r²SCAN+rVV10 run on amorphous SiO₂ surface with 4.1 OH nm⁻², etch step (*O)2SiF(OH) + H2O(g) → (*O)SiF(OH)2 + *OH (H2O breaking the Si-O back bond), site with one Si atom initially bonded to one F (1.59 Å) and three O (1.59, 1.61, 1.63 Å), 1.45 nm² surface cell (remark: this method missed its lab check on barriers; one patch of a glass that a learned potential made; one site of one small amorphous model; the reference surface relaxed to a lower form; the surface is metastable, as it has a lower form) finished: activation energy from the adsorbed state = 1.42 eV, energy of the TS referenced to the separated reactants = 0.60 eV, reverse barrier = 0.76 eV
rev-vdW-DF2//r²SCAN+rVV10 run on Si(100)-2×1 with the dangling bond of every dimer atom saturated by one F, etch step (*Si)2(*SiF)SiF + NH3(g) → (*Si)2(*SiF)Si(NH2) + HF(g) (NH3 replacing F), 1.18 nm² slab model (remark: r2SCAN+rVV10 missed its lab check on barriers) finished: activation energy from the adsorbed state = 0.56 eV, ΔE‡ measured from the separated reactants = 0.02 eV, reverse barrier from an intermediate = 0.41 eV, largest forward energy span between any two states of the reaction profile, including desorption = 1.03 eV